First-principles data

Task: estimate the r²SCAN-D4/SMD//B3LYP-D4 result for Si-C bond oxidation of the low-k SiCOH model cluster Si(OH)F2-CH3 by aqueous H2O2/F⁻ (3 further explicit waters, etchant at 1 mol/L, its parts already together, multistep oxidation) (remark: this method missed its lab check).
Answer: Gibbs energy of activation at 25 °C taken as the largest increase from the reactants or any preceding minimum 69.4 kJ/mol and log10 k (Eyring, per bond, k in s⁻¹, 25 °C, 1 M preassociated etchant) 0.6

Task: estimate the r²SCAN+rVV10//rev-vdW-DF2 result for the dissociation of adsorbed Si2H6 into 2 adsorbed SiH3 on Mo(321) with 3.6 preadsorbed N(CH3)2 per nm² (1.11 nm² cell) (remark: the same calculation in rev-vdW-DF2 missed its lab check on clean surfaces' barriers; an adsorbed state may be short-lived; only a state on top of the layer, and a chemisorbed one may have been missed; it may split as it lands; the layer rearranges into a higher form than its reference, and a lower one may exist; getting through the layer probably has a higher barrier; only an estimate, as no saddle converged; the top lies below the separated reactants or products).
Answer: activation barrier relative to the adsorbed reactant -0.30 eV

Task: estimate the r2SCAN result for an O atom (bonded to 1 In and 2 Ga; 3.36 Å from the defect) at interstitial H (charge +1; as a hydroxyl; nearest metals In at 2.4 Å, In at 2.4 Å, In at 2.7 Å, Ga at 2.7 Å and Ga at 2.9 Å) in amorphous In-Ga oxide (In:Ga = 2:1) (remark: such values missed their lab check; a learned potential made the glass).
Answer: ¹⁷O quadrupolar coupling constant C_Q 5.51 MHz and quadrupole asymmetry parameter η 0.34

Task: estimate the r²SCAN on r²SCAN+rVV10 geometries result for one Ne atom in amorphous Ta2O5 (at one cell's bottleneck, in a ring of 5 Ta and 5 O atoms, centred 1.82 Å from the nearest atom of the undisturbed glass, closest contact Ne to O 2.48 Å) (remark: not checked against measurements; a learned potential made the glass; the top is approximate, as no saddle converged).
Answer: percolation barrier for permeation through the glass, measured from the free gas 0.56 eV and Ea for diffusion (highest transition state on the easiest route through the glass vs. the most stable site) 0.59 eV